Simulation summary

VASP (PBE) gives 30 nm Ge layer doped with 1.03×10²⁰ cm⁻³ Ga on a substrate doped with 1×10¹⁷ cm⁻³ P after annealing at 633 °C for 350 s an active surface doping concentration of 10.3 10¹⁹ cm⁻³.